{"compound": "cubic gallium arsenide", "system": "(110) slab, d_slab = 8.0 Å", "method": "HSE06@PBE", "electron affinity (EA) [eV]": 3.7, "experiment": "electron affinity = 4.07 eV (single crystal, (110) face, photoelectric threshold minus gap)"}
{"compound": "ordered Ge0.5Si0.5O2", "space_group": "#31", "system": "(100) slab, d_slab = 4.2 Å", "method": "HSE06@PBE", "electron affinity (EA) [eV]": 6.5}
{"compound": "SnS2", "space_group": "I-42d", "system": "(110) surface, 9.7 Å film", "method": "WC", "electron affinity (EA) [eV]": 5.0, "experiment": "SnS2 (P-3m1): electron affinity = 4.16 eV (single crystal, 300 K, slight surface contamination, possible band bending, XPS and IPES)"}
{"compound": "Sb4SSe2Te3", "space_group": "#8", "system": "2D slab, 1-layer", "method": "PBE+D3", "remark": "doubtful", "electron affinity (EA) [eV]": 4.4}